Crystal & System & Theory & Remark & Saddle-point energy relative to the isolated reactants [eV] & Activation barrier from the adsorbed state [eV] \\
\hline
amorphous HfO2 with 6.7 OH per 100 Å² of surface & reaction [C4H9S]* + HfCpCl3 → Cl* + [C4H9S]Hf(C5H5)Cl2 (HfCpCl3 = trichloro(cyclopentadienyl)hafnium) at a full inhibitor layer of butanethiol (bound by BuSH + OH* → C4H9S* + H2O; 3.3 per nm²), less one molecule per cell,, cell footprint 1.19 nm² & rev-vdW-DF2//r²SCAN+rVV10 & not checked against measurements; an unconfirmed saddle; one patch of a glass that a learned potential made & -0.10 & 1.19 \\